Simulation summary

With WC, we obtain for tetragonal CoRh4Ti5 in P4/mmm, #123 (remark: doubtful) a net magnetic moment μ of 0.06 μB/atom. With PBEsol, we obtain for orthorhombic Ni5FeV2 in Cmmm, #65 a net magnetic moment μ of 0.20 μB/atom. Calculations on trigonal CuCo in P-3m1, #164 (pressure: 5 GPa) with rSCAN yield a net magnetic moment μ of 0.89 μB/atom. With PBEsol, we obtain for hexagonal Mn2Ge in P63/mmc, #194 (FM state) a net magnetic moment μ of 1.35 μB/atom.